## RuAl [Pm-3m], cleavage through a sheet of Al on Ru sites in the (110) plane, 1.99 Al per nm² or 1 per 4 primitive cells of the plane, neutral cell, cut between atomic planes 2.11 Å apart, with Ru and Al outermost on both sides
r2SCAN+rVV10 on r2SCAN geometries results
remark: not checked against measurements; r2SCAN probably overstates the clean faces' magnetism
relaxed ΔW_sep per Al atom (bulk-to-surface E_seg, negative if embrittling): -1.08 eV
change in relaxed work of separation ΔW_sep/W_sep,0 relative to the pure crystal: -6.3 %
Griffith work of fracture after relaxation (both fracture surfaces together): 5.09 J m-2

## cubic Co1 Si2 [Fm-3m], cleavage along a (111) plane doped with Al at Si sites, fluorite-type structure, 2.05 Al per nm² or 1 per 4 primitive cells of the plane, neutral cell, cut between atomic planes 1.53 Å apart, with Si outermost on both sides
PBEsol on rescaled r2SCAN geometries results
remark: not checked against measurements
relaxed ΔW_sep per Al atom (bulk-to-surface E_seg, negative if embrittling): 0.09 eV
change in relaxed work of separation ΔW_sep/W_sep,0 relative to the pure crystal: 0.9 %
Griffith work of fracture after relaxation (both fracture surfaces together): 3.45 J m-2